- Ba4CuAgBi2 [P4/mmm]: hybrid DFT (HSE06) calculated bandgap 0.32 eV
- AgZn3Pd(PO4)3 [C2/c]: G0W0 with spin-orbit coupling calculated bandgap 3.47 eV
- Mg4HgAl2Se8 [P2]: hybrid DFT (HSE06) calculated bandgap 2.41 eV
- Ta2O5 [C2/m]: DFT (r2SCAN) calculated bandgap 2.83 eV [lab value: Ta2O5 (orthorhombic): band gap 4.1 eV]